Calculations on tetragonal Ni₃Zn₅ in No. 139 with DFT-r2SCAN yield a worst-axis ρ0λ of 13.5 ×10⁻¹⁶ Ω m².